Computed values

Crystal; Symmetry; Case; Method; Remark; Bulk resistivity at room temperature [μΩ·cm]
Mg3Y3ZnSi2; P-62m; -; DFT-r2SCAN; -; 67.5
hexagonal HfTaB4; P6/mmm; fixed HfZrB4 cell; DFT-r2SCAN; -; 9.8
orthorhombic Ru4Al3Si; Pmmm; -; DFT-r2SCAN; -; 8.0
hexagonal Ag5Al; P-62m; -; DFT-PBEsol; -; 4.9
Ru4Zn2SnGe; P4/mmm; on the lattice of Ru4Zn2GaGe; DFT-PBEsol; -; 12.8
Ti2PtSi2; Immm; -; DFT-r2SCAN; -; 30.2
hexagonal Ta2CdC; P63/mmc; -; DFT-r2SCAN; -; 41.5
orthorhombic PdAuNiIn; Pmmm; -; DFT-r2SCAN; -; 11.2
orthorhombic Ti2TaNbC4; Pmm2; -; DFT-r2SCAN; -; 19.0
tetragonal Sc3Ru2Zn; P4/mmm; -; DFT-r2SCAN; -; 11.6
Ti6PtAs2; P-62m; -; DFT-r2SCAN; -; 52.0
tetragonal MgPt6Sn; P4/mmm; -; DFT-r2SCAN; -; 28.5
rhombohedral La2CCl; R-3m; -; DFT-PBEsol; -; 34.9
trigonal Hf3ZrN2S2; P3m1; -; DFT-r2SCAN; -; 33.4
SrMgCuSi2; I-4m2; -; DFT-PBEsol; -; 12.0
hexagonal BaY; P63/mmc; -; DFT-PBEsol; doubtful: two programs disagree under PBEsol; 77.7